Formula & Space group & System & Method & Compressive true stress σ$_{true}$ at 10.8% compressive strain [GPa] & Compressive true stress σ$_{true}$ at 11.4% compressive strain [GPa] & Compressive true stress σ$_{true}$ at 11.7% compressive strain [GPa] & Compressive true stress σ$_{true}$ at 12% compressive strain [GPa] & Compressive true stress σ$_{true}$ at 14% compressive strain [GPa] \\
\hline
Al$_3$Sc & Pm-3m, #221 & Cu3Au-type (L1_2) structure, compressive loading along [100], other stress components fully relaxed & RPBE & 16.3 & 16.5 & 16.3 & 15.5 & 10.4 \\